{"compound": "Si2N2O", "space_group": "Cmc21", "system": "-1.5% biaxial strain in the (010) plane", "method": "r2SCAN meta-GGA", "lowest optical phonon at the zone centre (negative if imaginary) [cm⁻¹]": 194.4, "mean lattice thermal conductivity at 300 K [W/(m K)]": 87.07, "mean lattice thermal conductivity at 300 K with a single isotope of each element [W/(m K)]": 88.44}
{"compound": "Lu-Co-Rh-Ni compound Lu6CoRhNi4", "space_group": "I4/mmm, #139", "method": "r2SCAN meta-GGA", "volume [Å³ per atom]": 18}
{"compound": "Al4In2P3Sb3", "space_group": "P3m1, #156", "system": "-2% (11-20) biaxial strain", "method": "HSE06 hybrid DFT", "theoretical band gap [eV]": 0.2}
{"compound": "L12 TiNi3", "space_group": "Pm-3m", "method": "DFT (PBEsol)", "elastic constant C44 [GPa]": 134.5, "Drude plasma energy (mean over directions) [eV]": 2.545, "resistivity times mean free path, ρλ (mean over directions) [10⁻¹⁶ Ω m²]": 33.62, "Poisson's ratio (Hill average)": 0.284, "longitudinal speed of sound in a polycrystal [km/s]": 6.626, "transverse speed of sound in a polycrystal [km/s]": 3.640}
{"compound": "magnesium cadmium zinc selenide Mg2CdZn2Se5", "space_group": "I-4m2, #119", "method": "r2SCAN meta-GGA", "hole mass (harmonic mean over directions) [m_e]": 0.449}
{"compound": "lanthanum magnesium silicide LaMgSi", "space_group": "I41md, #109", "method": "r2SCAN meta-GGA", "density of states within about 0.2 eV of the Fermi level [states/eV per atom]": 0.751}
{"compound": "LiZnBiF6", "space_group": "P3", "method": "optB88-vdW", "hole mass (harmonic mean over directions) [m_e]": 2.290}
{"compound": "strontium palladium fluoride SrPdF6", "space_group": "Fm-3m, #225", "system": "under biaxial strain of +3% in the (001) plane, other dimensions fixed", "method": "DFT (PBEsol)", "remark": "without LO-TO splitting", "top optical phonon [cm⁻¹]": 587}
{"compound": "Ti4CN2", "space_group": "I4/mmm, #139", "method": "PET-OMat-S (machine-learned potential)", "lowest optical phonon at the zone centre (negative if imaginary) [cm⁻¹]": 226.1}
{"compound": "ordered Mg0.75Hg0.25Se", "space_group": "P-43m, #215", "method": "vdW-DF-C09", "hole mass (harmonic mean over directions) [m_e]": 0.379}
{"compound": "ordered Zr2Se0.5S0.5", "space_group": "P-6m2, #187", "method": "r2SCAN meta-GGA", "density [g/cm³]": 6.218, "mean distance to the nearest neighbour [Å]": 2.715, "lattice constant a [Å]": 3.479, "lattice constant c [Å]": 12.13, "mean distance from the Zr site to its first shell of neighbours [Å]": 3.105}
{"compound": "indium aluminum gallium nitride In4AlGaN6", "space_group": "Pm, #6", "method": "DFT (PBEsol)", "bulk modulus [GPa]": 151}